First-principles data

DFT-PBEsol predicts that LaB2C2 (space group P4/mbm) has an enthalpy of formation of -0.47 eV atom⁻¹. DFT-r2SCAN predicts that FeHfGe (space group P-62m) has an enthalpy of formation of -0.54 eV atom⁻¹. vdW-DF-cx predicts that Hg3SeS2 (space group Cc) has an enthalpy of formation of -0.13 eV atom⁻¹. DFT-r2SCAN predicts that GaY3N2 (space group P63/mmc) has an enthalpy of formation of -1.44 eV atom⁻¹.